DFT results

When Ta2PdS6 (space group C2/m) (-0.75% biaxial strain in the (001) plane) is calculated with r²SCAN+D3(BJ), the distance from Ta to its farthest first-shell neighbor is 2.605 angstrom and the relative change in the (001) interplanar spacing is 0.216 %.
When Pb<sub>2</sub>Ti<sub>4</sub>O<sub>9</sub>F<sub>2</sub> (space group C2/m) ((010) plane strained biaxially by +2%) is calculated with DFT-r2SCAN, the m<sub>e</sub>* is 1.60 m_e.